Simulation summary

r2SCAN+rVV10 predicts that a shorted capacitor of polar (Pca21) Hf0.5Zr0.5O2 (001) between Mo(110) electrodes (8 cation planes thick, ordered alloy, bcc Mo strained to fit the film, abrupt single-domain model, polarization counted from cubic fluorite, polarized from bottom to top, with one O vacancy between cation planes 5 and 6 from the bottom, on a site that is threefold in the bulk, one per 79 Å², neutral cell) (remark: not checked against measurements; the defect is spread over several sites) has a distance from the emptied site to the nearest Zr (after relaxation) of 2.13 Å, a distance from the emptied site to the nearest O (after relaxation) of 1.54 Å and a distance from the emptied site to the nearest Hf (after relaxation) of 2.19 Å.
rev-vdW-DF2 with HSE06 band edges predicts that a substitutional C impurity at the O site in tetragonal tin(II) oxide (each chemical potential set to the energy per atom of the pure element) (remark: an unsure finite-size correction; not checked against measurements) has a formation energy with Fermi level in mid gap of 6.25 eV and a most stable charge with Fermi level in mid gap of -1 e.
DFT (r2SCAN) predicts that an O atom (bonded to 1 Ga and 2 Zn; 2.99 Å from the defect) at interstitial H (charge -1; as H on metal; nearest metals Zn at 1.7 Å, In at 2.1 Å, Zn at 2.9 Å, In at 2.9 Å and Ga at 3.3 Å) in amorphous InGaZnO4 of low density (4.75 g/cm³) (remark: not checked against measurements; a learned potential made the glass; usually not the lowest form at this charge; without the cell's charged background, about 0.2 eV higher per unit of positive charge; with the core hole its sign may differ) has an initial-state O 1s binding-energy shift (relative to its element's mean in the defect-free film) of -0.57 eV and an initial-state O 1s binding-energy shift (relative to the same atom without the defect) of -0.23 eV.
harmonic transition-state theory on optB88-vdW//rev-vdW-DF2 predicts that B2_ad → 2 B_ad on Rh(111) (remark: the same calculation in rev-vdW-DF2 missed its lab check on barriers) has a log10 of the forward rate constant in s⁻¹ (200 °C) of 6.8, a log10 of the forward rate constant in s⁻¹ (300 °C) of 7.9, a log10 of the forward rate constant in s⁻¹ (400 °C) of 8.7 and a log10 of the backward rate constant in s⁻¹ (300 °C, per site at unit coverages) of 7.2.
DFT-PBEsol predicts that the band of the bend of OH bonded to Si (the higher in wavenumber of 2 such; one mode per cell) at the reacting site before the step O-SiHCl2* + H2O → O-SiHCl(OH)* + HCl (earlier: SiHCl3 binds at O-H and loses Cl as HCl) on SiO₂ (amorphous, surface OH: 4.1 nm⁻²) (cell area 1.5 nm²) (remark: not checked against measurements; one small patch, and a learned potential made the glass; rough, from few k-points) has an infrared intensity (per cell, summed over both in-plane directions) of 160 km/mol.
PBE0-D3(BJ)/SMD//B3LYP-D4 with no outer waters gives the aqueous equilibrium [Ru(H2O)6]³⁺ + C5H8NO2⁻ ⇌ [Ru(C5H8NO2)(H2O)4]²⁺ + 2 H2O (ligand, in any protonation state: L-prolinate) (remark: the same calculation in ωB97M-V/SMD missed its lab check; the method's mean absolute error on like measurements is 8.8 log units) a log10 of the binding constant at 25 °C of 31.0.
r2SCAN+rVV10//rev-vdW-DF2 predicts that the reaction N₂H₄* + Cl* → NH₂NH* + HCl* on Mo(110) precovered with 5.3 Cl per nm² (surface cell area 1.12 nm²) (remark: the same calculation in rev-vdW-DF2 missed its lab check on clean surfaces' barriers; an adsorbed state may be short-lived; the layer rearranges into a higher form than its reference, and a lower one may exist) has a reverse activation barrier from the separately adsorbed products of 0.50 eV.
r2SCAN on PBEsol geometries predicts that anti-site disordering in NiAl (nickel monoaluminide) (space group No. 221) (chemical long-range order 0.51 on a scale from 0 for random to 1 for ordered) (remark: a cell changed shape, which a film might not allow) has a rough share of the projected density of states at the Fermi level (on Ni) of 92 % and a rough share of the projected density of states at the Fermi level (on Al) of 8 %.
r2SCAN+rVV10 predicts that a free-standing (011̄2)-cut membrane of corundum-structured Al₂O₃ (R3̄c) comprising 8 cationic layers (indexing cell 4.8 Å × 4.8 Å × 13.0 Å, NH₃ uptake of 1 per 24 Å² per side) (remark: not checked against measurements) has a spacing between cation layers 1 and 2 (counted from the surface, mean of both faces) of 1.322 Å, a spacing between cation layers 2 and 3 (counted from the surface, mean of both faces) of 2.100 Å, a spacing between cation layers 3 and 4 (counted from the surface, mean of both faces) of 1.405 Å and a spacing between cation layers 4 and 5 (counted from the surface, mean of both faces) of 2.060 Å.
transition-state theory on optB88-vdW//r2SCAN+rVV10 gives the reaction [C6H5N]H* + Hf(MeCp)2Me(OMe) → [C6H5N]Hf(MeCp)2(OMe)* + CH4 (Hf(MeCp)2Me(OMe) = methoxo(methyl)bis(methylcyclopentadienyl)hafnium) at a full inhibitor layer of aniline (bound by aniline → C6H6N* + ½ H2; 2.0 per nm²) on bare W(110) surface (surface cell area 1.48 nm², p = 10 Pa) (remark: not checked against measurements; a spectator ligand has slipped on or left its metal; with estimated vibrations) a log10 of the net rate per site in s⁻¹, ignoring competing reactions (150 °C) of -4.4, a log10 of the net rate per site in s⁻¹, ignoring competing reactions (250 °C) of -4.4 and a log10 of the net rate per site in s⁻¹, ignoring competing reactions (350 °C) of -4.3.
r2SCAN+rVV10 gives the etch step *RuCl2 + *Cl → RuCl3(g) (the Ru is an adatom, and takes Cl from the terrace) on Ru(0001) with 6.0 Cl per nm² on its terrace (1.01 nm² cell) (remark: not checked against measurements; the open-shell product is less sure) a reaction energy (to the separated products) of 4.41 eV and a desorption energy of the gaseous product (from its lowest adsorbed form found) of 4.58 eV.
DFT (r2SCAN) predicts that an unsupported Ø 1.21 nm nanowire with [100] axial orientation, made of TiSi₂ (titanium disilicide) (space group No. 70) (bulk lattice parameters ordered a < b < c, periodic unit Ti₁₃Si₂₆ with 39 atoms) has a share of the bulk's bonds lost in the ideal cut (bonds of up to 3.06 Å) of 19 % and a share of undercoordinated atoms in the ideal cut of 67 %.
PBEsol on HSE06 geometries predicts that a defect pair of substitutional Pt and a H interstitial in diamond cubic elemental silicon (space group No. 227) (charge 0, spin 1/2, about Cs symmetry, nucleus: Si with 3 Si at 2.35 to 2.37 Å and 1 Pt at 2.38 Å, 2.38 Å from the atom with the most spin) (remark: the isotropic part lacks core polarization) has an isotropic ²⁹Si hyperfine coupling a of 9.82 MHz and an axial ²⁹Si hyperfine coupling b (A∥ = a + 2b) of -0.63 MHz.
r2SCAN with HSE06 band edges + a hydrogenic model with r2SCAN's band mass predicts that a substitutional Zr impurity at the Ga site in alpha-gallium mononitride (remark: less sure for a partly filled d or f shell; the host's gap may be too narrow; this method missed its lab check) has a transition level above valence band (+1/0) of 3.19 eV and a transition level below conduction band (+1/0) of 0.03 eV.
transition-state theory on ωB97M-V//r2SCAN+rVV10 predicts that the reaction O-Hf(NMe2)3* → O-Hf(NMe2)(NMeCH2)* + HNMe2 (hydrogen transfer between ligands; following O-H* + Hf(NMe2)4 → O-Hf(NMe2)3* + HNMe2; the grafted Hf is bonded to two O of the surface) on hydroxylated (1̄11) surface of monoclinic HfO₂, bearing 2.3 terminal and 2.3 bridging OH groups per square nanometre (1.31 nm² surface cell) (remark: not checked against measurements; the products lie above the transition state) has a log10 of the rate constant of crossing the barrier in s⁻¹ (100 °C) of -10.0, a log10 of the rate constant of crossing the barrier in s⁻¹ (200 °C) of -5.2, a log10 of the rate constant of crossing the barrier in s⁻¹ (300 °C) of -2.1 and a log10 of the rate constant of crossing the barrier in s⁻¹ (400 °C) of 0.1.
HSE06 + Boltzmann transport with a constant mean free path predicts that SrAg₄Sb₂ (space group No. 166) (geometry optimized at the r²SCAN level) (remark: not checked against measurements) has a transverse orbital magnetoresistance Δρ/ρ (averaged over three axes, with field times mean free path at 100 T nm) of 1.9 %, a transverse orbital magnetoresistance Δρ/ρ (averaged over three axes, with field times mean free path at 1000 T nm) of 78 %, a longitudinal orbital magnetoresistance Δρ/ρ (averaged over three axes, with field times mean free path at 100 T nm) of 0.66 % and a longitudinal orbital magnetoresistance Δρ/ρ (averaged over three axes, with field times mean free path at 1000 T nm) of 19 %.
rev-vdW-DF2//r2SCAN+rVV10 predicts that initially bare Cu(110), after adsorbing 16.7 O per nm² (0.72 nm² cell) (remark: a rebuilt layer, which a real surface needn't reach; r2SCAN+rVV10 missed its lab check on level shifts; r2SCAN+rVV10's magnetism here may be an artefact) has a work function of 5.43 eV and a change in work function from the unmodified surface of 0.70 eV.
DFT (r2SCAN) gives the (110) antiphase boundary in InP (indium monophosphide) (space group No. 216) (with in-plane displacement from the ideal configuration, p-type, carrier density 10×10²⁰ cm⁻³) (remark: not checked against measurements) a fault energy of 335 mJ/m².
scalar-relativistic r2SCAN gives an isolated pair of neutral Ta and Re atoms (lowest electronic state found, classical scattering by the repulsive part of the potential, by centre-of-mass energy) (remark: not checked against measurements) a momentum-transfer cross section (at 100 eV) of 4.92 Å², a momentum-transfer cross section (at 300 eV) of 3.43 Å², a momentum-transfer cross section (at 1000 eV) of 2.11 Å² and a momentum-transfer cross section (at 3000 eV) of 1.26 Å².
RPBE predicts that NH3 adsorbed on bare TaC(100) (coverage 0.78 per nm², intact) (remark: the same calculation in r2SCAN+rVV10 missed its lab check) has an adsorption energy (negative if bound) of -0.67 eV.
hybrid DFT (HSE06) predicts that polar orthorhombic (Pca21) ZrO₂ with 12.5% Si on the cation sites, the dopants filling adjacent cation planes in turn, normal to the a axis (at zero stress, Zr₂₈Si₄O₆₄ supercell without domain walls, tensor axes: 1 long axis, 3 along P (P = 0 in fluorite)) (remark: not checked against measurements; functionals disagree widely) has a piezoelectric constant d33 of -1.6 pm/V and a piezoelectric constant d33,f of a clamped film (along c) of -3.03 pm/V.
RPBE//rev-vdW-DF2 gives the reaction (MeCp)* → cyclo[C(CH2)CHCHCHCH]* + H* on Ir(211) an activation barrier from the adsorbed reactant of 0.65 eV.
rev-vdW-DF2 gives SiF₃N(CH₃)₂* dissociation to SiF₂N(CH₃)₂* + F* on Si-terminated RhSi(011), a MnP-type structure indexed with b < a < c (remark: not checked against measurements) a reaction energy (each species adsorbed separately) of -1.36 eV.
B2GP-PLYP-D3(BJ)//ωB97X-D3(BJ) gives RhF₂⁺ formation from gas-phase RhHF₂ (e⁻ + RhHF₂ → RhF₂⁺ + H + 2e⁻) (remark: not checked against measurements) a thermochemical threshold energy at 0 K of 12.74 eV.